{"compound": "hexagonal molybdenum disilicide (10-10)", "system": "half a layer of Si termination above Si", "method": "DFT (r2SCAN)", "work function [eV]": 4.67, "experiment": "MoSi2 (I4/mmm): work function = 4.5 eV"}
{"compound": "ordered Ga0.75Al0.25N", "space_group": "#6", "system": "N_{Ga} center, Wyckoff position 1b at (0.0, 0.5, 0.5)", "method": "r2SCAN with HSE06 band edges", "remark": "further charges may be stable", "(2+/1+) charge transition level above the VBM [eV]": 0.81, "(2+/1+) charge transition level below the CBM [eV]": 2.91, "(1+/0) charge transition level above the VBM [eV]": 2.01, "(1+/0) charge transition level below the CBM [eV]": 1.71, "(0/1-) charge transition level above the VBM [eV]": 2.46, "(0/1-) charge transition level below the CBM [eV]": 1.25}
{"compound": "gallium phosphide", "system": "(Vac_{Ga} + Vac_{P}) complex", "method": "DFT (r2SCAN)", "remark": "the host may rearrange around v_Ga–v_P(-4)", "(3-/4-) charge transition level above the VBM [eV]": 1.84}
{"compound": "CdIn2GeAs4 (101)", "space_group": "#121", "system": "half a layer of Cd termination above As", "method": "r2SCAN+rVV10", "occupied surface-state level above the bulk VBM [eV]": 0.25, "mean of the two principal surface stresses (tension positive) [N/m]": 0.2}
{"compound": "Ag2CdSnSeS3", "space_group": "#8", "system": "Vac_{S} center, Wyckoff position 4b at (0.37, 0.26, 0.24)", "method": "r2SCAN+rVV10 with HSE06 band edges", "remark": "further charges may be stable", "(2+/0) charge transition level above the VBM [eV]": 0.21, "(2+/0) charge transition level below the CBM [eV]": 0.91}
{"compound": "2H-molybdenum diselenide", "system": "H_{i} center, optimal growth conditions for forming the defect", "method": "r2SCAN+rVV10 with HSE06 band edges", "remark": "The perfect crystal gains by a distortion that a defect or a carrier set off in another calculation, so it is probably unstable at 0 K, and these numbers are for the undistorted form", "midgap formation energy [eV]": 1.69}
{"compound": "Bi4In2S9", "space_group": "#165", "system": "Mg_{In} center, optimal growth conditions for forming the defect", "method": "r2SCAN+rVV10 with HSE06 band edges", "midgap formation energy [eV]": -0.04}
{"compound": "α-quartz silica", "system": "(N_{O} + H_{i}) complex", "method": "PBE0", "complex binding energy (positive = bound) for N_{O}^{0} + H_{i}^{1+} -> (N_{O}–H_{i})^{1+} [eV]": 1.15, "complex binding energy (positive = bound) for N_{O}^{1-} + H_{i}^{1+} -> (N_{O}–H_{i})^{0} [eV]": 3.70}